- LuScB2O6 (R-3, #148): PET-OMat-S (machine-learned potential) atomic volume 10.8 Å3/atom
- magnesium hexafluorostannate (Fm-3m, #225): DFT (PBEsol) atomic volume 15.4 Å3/atom